Simulation summary

DFT (r2SCAN) run on orthorhombic ScPd5 (space group Cmmm, No. 65) finished: E_form = -0.61 eV/atom
DFT (r2SCAN) run on triclinic InSn5 (space group P-1, No. 2) finished: E_form = 0.10 eV/atom
DFT (r2SCAN) run on tetragonal Ti5Ga2Sn (space group I4/mcm, No. 140) finished: E_form = -0.44 eV/atom
DFT (r2SCAN) run on monoclinic Ta5Nb4Rh2 (space group C2/m, No. 12) finished: E_form = -0.22 eV/atom